Simulation summary

MgCdZnO3 in P3m1 (-1% biaxial strain in the (0001) plane) was studied in DFT-PBEsol, where its orientationally averaged effective hole mass (harmonic average) equals 1.050 mₑ, its strain energy Es equals 2.105 meV per atom and its average in-plane stress (tensile positive) equals -2.953 GPa.
the indium gallium selenide InGaSe2 in P-6m2 (under biaxial strain of -0.8% in the (0001) plane) was studied in PBEsol+D3(BJ), where its orientationally averaged effective hole mass (harmonic average) equals 0.225 mₑ.
the scandium indium nitride ScInN2 in P4/mmm was studied in DFT-PBE (remark: doubtful), where its orientationally averaged effective hole mass (harmonic average) equals 0.536 mₑ.
Within SCAN, Pb3Hf2SnO9 in Cm (remark: doubtful) is found to have an orientationally averaged effective hole mass (harmonic average) of 0.909 mₑ.
the potassium bismuth tin oxide KBiSn2O6 in Amm2 was studied in DFT-PBEsol, where its orientationally averaged effective hole mass (harmonic average) equals 1.545 mₑ.
SnGeSi10 in Cm was studied in DFT-PBEsol (remark: doubtful: the gap is so narrow that the bands may be inverted), where its orientationally averaged effective hole mass (harmonic average) equals 0.196 mₑ.
Within WC, InGa5P3As3 in P3m1 (under 1.5 GPa pressure) is found to have an orientationally averaged effective hole mass (harmonic average) of 0.103 mₑ.
Within DFT-PBE, MgZnO2 in P3m1 (-2% biaxial strain in the (10-10) plane) (remark: doubtful) is found to have an orientationally averaged effective hole mass (harmonic average) of 0.765 mₑ.
the calcium zirconium titanium oxide Ca2ZrTiO6 in Fm-3m (cell parameters taken from Sr2ZrTiO6) was studied in LAK, where its orientationally averaged effective hole mass (harmonic average) equals 1.311 mₑ.
GaAl3P3As in Cm (under biaxial strain of +2% in the (001) plane) was studied in DFT-PBE, where its orientationally averaged effective hole mass (harmonic average) equals 0.264 mₑ.
Within DFT-PBEsol, the indium gallium aluminum phosphide InGaAl4P6 in C222 ([010] axis strained by +1.5%, remaining dimensions unchanged) is found to have an orientationally averaged effective hole mass (harmonic average) of 0.287 mₑ, a strain energy Es of 1.698 meV per atom and a uniaxial stress (tension positive) of 1.775 GPa.
the magnesium chromium oxide MgCrO4 in Cmcm (under uniaxial strain of +1% in the [001] direction) was studied in optB88-vdW, where its orientationally averaged effective hole mass (harmonic average) equals 2.048 mₑ.
the barium molybdenum sulfide BaMoS4 in I4_1/a (under uniaxial strain of -3% in the [001] direction) was studied in TPSS, where its orientationally averaged effective hole mass (harmonic average) equals 1.315 mₑ.
BaPbHf2O6 in P4/mmm (-1.6% biaxial strain in the (001) plane) was studied in DFT-PBE (remark: doubtful), where its orientationally averaged effective hole mass (harmonic average) equals 1.793 mₑ.
monoclinic GaAlO3 in C2/m (under uniaxial strain of +1.6% in the [100] direction) was studied in DFT-PBEsol (remark: doubtful), where its orientationally averaged effective hole mass (harmonic average) equals 4.354 mₑ.
Within DFT (r2SCAN), GeSiO4 in C2 (+3% uniaxial strain along [001]) (remark: doubtful) is found to have an orientationally averaged effective hole mass (harmonic average) of 3.071 mₑ.